the aqueous oxidation of the Si-H bond of Si(OSiH3)(SiH3)2-H (a cluster model of silicon's native oxide) by H2O2 with NH3 (3 further explicit waters, etchant at 1 mol/L, its parts already together, multistep oxidation) was studied in r2SCAN-D4/SMD//B3LYP-D4 (remark: this method missed its lab check), where its activation free energy at 25 °C (largest rise from the reactants or any earlier minimum) equals 32.1 kJ/mol and its per-bond log10 TST rate (rate in s⁻¹) for 1 M preassociated etchant at T = 25 °C equals 7.2.
Within ωB97M-V//r2SCAN+rVV10, the reaction Zr(acac)4* → Zr vacancy + Zr(acac)4(g) at a top Zr atom (originally bonded to 6 F; already out on the surface, 6.4 Å from its lattice site) on fluorinated (-111) surface of monoclinic ZrO2 with 18.0 F atoms per nm² (in a rebuilt form of the surface, 1.33 nm² cell) (remark: not checked against measurements; a state may be metastable; crowded by its periodic images; the surface has many rebuilt forms, and lower ones may exist; the surface is metastable, as it has a lower form) is found to have an E_des(etch product) of 3.83 eV.
the reactant complex of the gas-phase ligand exchange InF3 + Si(CH3)3(N(CH3)2) → In(N(CH3)2)F2 + SiF(CH3)3 (singlet) was studied in ωB97X-D3(BJ), where its entropy difference ΔS vs. free reactants (298 K, 1 bar) equals -182.6 J/(mol K) and its sum of Hirshfeld atomic charges Σq over the fragment from reactant 1 equals -0.37 e.
Within RPBE, cubic CoFe (Pm-3m, cubic) (in tension along [111], other stresses relaxed) is found to have a σ_true (tension, ε = 15%) of 22.6 GPa and a σ_true (tension, ε = 17.5%) of 23.8 GPa.
He migration by the interstitial mechanism in Ti (P63/mmc) was studied in r2SCAN+rVV10 on rescaled r2SCAN geometries (remark: not checked against measurements), where its migration barrier for 3D diffusion without ZPE correction equals 0.38 eV and its migration energy Em for three-dimensional diffusion including r2SCAN ZPE equals 0.32 eV.
Within r2SCAN, a Zn atom (bonded to 4 O at 1.95 to 2.11 Å) in amorphous ternary oxide containing gallium and zinc in a mole ratio of 2 to 1 (defect-free, quenched sample 5) (remark: such values missed their lab check; a learned potential made the glass) is found to have a ⁶⁷Zn NQCC (C_Q) of 24.9 MHz and an EFG asymmetry parameter η of 0.39.
An O atom (bonded to 3 In; 3.56 Å from the defect) at interstitial H (charge -1; as H on metal; nearest metals Zn at 1.9 Å, Ga at 2.0 Å, In at 2.1 Å, In at 3.1 Å and In at 3.1 Å) in amorphous indium gallium zinc oxide with an atomic ratio of In:Ga:Zn = 10:1:1 was studied in r2SCAN (remark: such values missed their lab check; a learned potential made the glass; usually not the lowest form at this charge), where its ¹⁷O C_Q equals 5.38 MHz and its EFG asymmetry parameter η equals 0.12.
Within rev-vdW-DF2, an ordered monolayer of the amine C8H19N (R-NH2 → RNH2*, R = octyl) on bare WC(0001), ending in W (3.9 molecules per nm², 2 per cell) (remark: this kind of calculation missed its lab check; such changes were mostly too negative) is found to have a change in work function after coating (Δφ) of -2.54 eV.
Within r2SCAN, a Ga atom (bonded to 4 O at 1.77 to 1.87 Å) in amorphous indium gallium zinc oxide with an atomic ratio of In:Ga:Zn = 2:3:1 (defect-free, quenched sample 7) (remark: such values missed their lab check; a learned potential made the glass) is found to have a ⁷¹Ga quadrupolar coupling constant C_Q of 20.6 MHz and an EFG asymmetry parameter η of 0.40.
Within r2SCAN, a Ni substitutional on Sn (Ni_{Sn}) in rutile SnO2 (in its lowest form at each charge) (remark: the spin is unsure; the supercell may bias an open shell's anisotropy; not checked against measurements) is found to have a gradient of formation energy against tensile biaxial strain, (001) plane, charge -1, p-type limit (EF at VBM) of 55 meV/% and a formation energy change per unit tensile strain under [100] uniaxial stress, q = -1, EF at the valence band maximum of 11 meV/%.
Within LDA, planar-constrained hexagonal h-ZnO doped with Ge on 2.08% of cation sites and charge-balanced by 2.08% cation vacancies (stress-free, one quasi-random Zn46GeO48 cell) (remark: not checked against measurements) is found to have a unit-cell edge length a of 3.372 angstrom and a lattice constant c of 4.414 angstrom.
The reaction Si-O + H2 → Si-H + H-O of one molecule with one Si-O bond in amorphous SiO2 of low density (at one 1.61 Å bond picked as typical, with the attacked Si bonded to 4 O, and the leaving O to 2 Si at an angle of 125° to the bond) was studied in PBE0-D3(BJ) on r2SCAN+rVV10 geometries (remark: barely checked against measurements; the glass is a bond-switching model; probably about 0.2 eV too low, to judge by coupled cluster on molecules; leaves out any barrier to the bond's final parting), where its TS energy (relative to the isolated molecule and bare glass) equals 2.55 eV and its activation energy relative to the molecule's lowest-energy state next to the bond equals 2.61 eV.
Within HSE06-D3(BJ)//r2SCAN+rVV10, the reaction Zr* + 4 F* + 3 CF3COOH(g) → ZrF(CF3COO)3(g) + 3 HF(g) at the added Zr atom (originally bonded to 6 F) on β-ZrF4(100) with one added ZrF4 unit (1.54 nm² cell) (remark: r2SCAN+rVV10 missed its lab check on which materials etch) is found to have an overall reaction energy per atom removed of 2.28 eV.
Within RPBE on rescaled r2SCAN geometries, a freestanding 1.83-nm-thick (101)-oriented thin film of tetragonal Al3Ti (I4/mmm, tetragonal) (D022 structure, 21 atomic layers, both faces Al-terminated and cut 0.87 Å above the next Al layer) is found to have a density of states at the Fermi level of 0.414 states/(eV atom).
Within PBEsol, the band of the C-H stretch of CH bonded to two C and Ru (8 modes per cell) at the reacting site after the step RuCp2 → C10H9Ru* + H* (RuCp2 dissociates at a C-H bond of a ring) on Ru(0001), with a quarter layer of O in hcp hollows (2×2) (1.0 nm² cell) (remark: such values missed their lab check in r2SCAN+rVV10; the product may have lower forms) is found to have a harmonic vibrational frequency (intensity-weighted average) of 3152 cm-1.
Within r2SCAN, the Ga–Ag complex (Ga_{Zn}–Ag_{Zn}) in ZnO (charge 0, atom: Ag with 4 O at 2.24 to 2.37 Å, part of the defect) is found to have an Ag Bader charge q (ground state) of 0.55 e.